GGA-PBEsol gives the 2H-ZnS (11-20) surface (3.8 Å film) an E<sub>surf</sub> of 0.40 J m⁻².
DFT-LDA predicts that the (010) surface of InGa2P2As (space group Cm) (8.0 Å film) (remark: doubtful: it includes the strain energy of another functional's geometry) has an E<sub>surf</sub> of 0.82 J m⁻².
MACE-MPA-0 (machine-learned potential) gives the SiAl<sub>2</sub> (10-10) surface (space group P-3m1) (22.2 Å film) an E<sub>surf</sub> of 0.75 J m⁻².
GGA-PBE gives the Al<sub>2</sub>GeSiO<sub>7</sub> (010) surface (space group Cm) (11.8 Å film) (remark: doubtful: it includes the strain energy of another functional's geometry) an E<sub>surf</sub> of 1.54 J m⁻².
DFT-LDA predicts that the Fe<sub>2</sub>PtPd (110) surface (space group Pmmm) (6.5 Å film) (remark: doubtful: it includes the strain energy of another functional's geometry) has an E<sub>surf</sub> of 2.44 J m⁻².
GGA-PBEsol predicts that the (010) surface of NbWGe2Si2 (space group Cm) (6.6 Å film) has an E<sub>surf</sub> of 2.49 J m⁻².
GGA-PBEsol gives the ordered Cd<sub>0.5</sub>Zn<sub>0.5</sub>Te (110) surface (space group I-42d) (4.5 Å film) an E<sub>surf</sub> of 0.26 J m⁻².
MACE-MPA-0 (machine-learned potential) gives the TiTaAl<sub>2</sub> (110) surface (space group Pmmm) (9.3 Å film) an E<sub>surf</sub> of 1.74 J m⁻².